Computed values

Task: estimate the an optimally tuned hybrid with spin-orbit coupling result for MoIn₂O₆ [P4₂/mnm].
Answer: calculated band gap 2.49 eV